Ge7Pb [P3m1, No. 156], pressure: 1 GPa by DFT-PBEsol => length of lattice vector a 4.076 Å, c 13.59 Å, ρ 6.080 g/cm³, nearest-neighbor distance averaged over all atoms 2.482 Å, shortest center-to-vertex distance in the Pb coordination polyhedron 2.630 Å, distance from lead to the furthest atom in its first coordination sphere 2.697 Å
ordered Ga0.75Al0.25P [R3m, No. 160], pressure: 4.5 GPa by r2SCAN+rVV10 => directional harmonic mean hole mass ⟨1/mh*⟩⁻¹ 0.294 mₑ